First-principles data

Within r²SCAN, a Ga atom occupying a Zn lattice site (site 1 of 2) in Zn₂Hg₃MgS₆ [Cm, monoclinic] (1 in 6) is found to have a lattice constant a of 15.11 Å, a lattice constant b of 4.001 Å, a lattice constant c of 9.617 Å, a mean distance from the doped site to its 4 nearest neighbours of 2.319 Å and a change in volume per atom of 1.040 %. Within r²SCAN, InAgBa₄ [P4/mmm, tetragonal] is found to have a lattice constant a of 4.206 Å and a lattice constant c of 15.74 Å. Within r²SCAN, alpha-Ti [P63/mmc] is found to have a lattice constant a of 2.936 Å and a lattice constant c of 4.635 Å. As measured, it has a = 2.95, c = 4.68 Å (hcp, 298 K). A C atom occupying an O lattice site in ceria (cerium(IV) oxide) (2.5% C) was studied in GGA-PBEsol, where its lattice constant a equals 5.408 Å, its mean distance from the doped site to its 4 nearest neighbours equals 2.423 Å and its change in volume per atom equals 0.559 %. Within r²SCAN, As substituting for S (next to 4 Zn) in MgZn2S3 [I-4m2] (16.7% As) is found to have a lattice constant a of 3.847 Å, a lattice constant c of 17.09 Å, a mean distance from the doped site to its 4 nearest neighbours of 2.415 Å and a change in volume per atom of 2.472 %. Within r²SCAN, a Zn atom occupying an Al lattice site in AlAgZr₂ [P4/mmm, tetragonal] (1 in 8) is found to have a lattice constant a of 3.060 Å, a lattice constant c of 8.252 Å, a mean distance from the doped site to its 12 nearest neighbours of 2.984 Å and a change in volume per atom of -0.197 %. Within r²SCAN, a Sb atom occupying a Se lattice site in ordered HgSe₀.₂₅Te₀.₇₅ [P4̄m2, tetragonal] (1 in 4) is found to have a lattice constant a of 4.606 Å, a lattice constant c of 12.96 Å, a mean distance from the doped site to its 4 nearest neighbours of 2.733 Å and a change in volume per atom of 0.715 %. Within r²SCAN, Hg2SiTe4 [I-42m] is found to have a lattice constant a of 6.513 Å and a lattice constant c of 11.44 Å. Within r²SCAN, ordered AlAs₀.₅Sb₀.₅ [Pmm2, orthorhombic] is found to have a lattice constant a of 4.193 Å, a lattice constant b of 12.63 Å and a lattice constant c of 5.897 Å. Within r²SCAN, a Cu atom occupying a Ti lattice site in γ-titanium monoaluminide [P4/mmm, tetragonal] (1 in 16) is found to have a lattice constant a of 2.809 Å, a lattice constant c of 4.034 Å, a mean distance from the doped site to its 12 nearest neighbours of 2.794 Å and a change in volume per atom of -0.855 %. Within r²SCAN, a Pb atom occupying a Na lattice site in RhNaFr₂F₆ [Fm3̄m, cubic] (1 in 4) is found to have a lattice constant a of 8.960 Å, a mean distance from the doped site to its 6 nearest neighbours of 2.400 Å and a change in volume per atom of 3.313 %. A P atom occupying a Se lattice site in Sc₂Se [P3̄m1, trigonal] (1 in 9) was studied in r²SCAN, where its lattice constant a equals 3.645 Å, its lattice constant c equals 5.932 Å, its mean distance from the doped site to its 6 nearest neighbours equals 2.596 Å and its change in volume per atom equals -0.159 %. Within r²SCAN, an I atom occupying a Te lattice site (site 3 of 7) in Zn₇HgSeTe₇ [Pm, monoclinic] (1 in 14) is found to have a lattice constant a of 7.515 Å, a lattice constant b of 4.349 Å, a lattice constant c of 14.25 Å, a mean distance from the doped site to its 4 nearest neighbours of 2.937 Å and a change in volume per atom of 1.619 %. Within r²SCAN, an In atom occupying a Si lattice site in Hf₂Si (dihafnium silicide) [I4/mcm, tetragonal] (1 in 8) is found to have a lattice constant a of 6.610 Å, a lattice constant c of 5.218 Å, a mean distance from the doped site to its 10 nearest neighbours of 2.843 Å and a change in volume per atom of 2.528 %. Within GGA-PBEsol, a Si atom occupying a Ga lattice site (site 1 of 3) in Ga₃As₂Sb [P2₁, monoclinic] (1 in 12) is found to have a lattice constant a of 4.163 Å, a lattice constant b of 6.691 Å, a lattice constant c of 10.78 Å, a mean distance from the doped site to its 4 nearest neighbours of 2.429 Å and a change in volume per atom of -0.051 %. A Zr atom occupying a Ti lattice site (site 3 of 3) in Ti₃PbO₇ [P2₁/m, monoclinic] (1 in 12) was studied in r²SCAN, where its lattice constant a equals 6.657 Å, its lattice constant b equals 3.819 Å, its lattice constant c equals 10.81 Å, its mean distance from the doped site to its 6 nearest neighbours equals 2.094 Å and its change in volume per atom equals 1.721 %.